Computed values

Pt8Ag(0001) in P-31m, 6.8 Å thick film / r2SCAN+SOC / DOS near E_F (about ±0.2 eV): 1.512 states/eV per atom
Ta10W(001) in C2/m, 12.3 Å thick film / r2SCAN / DOS near E_F (about ±0.2 eV): 1.193 states/eV per atom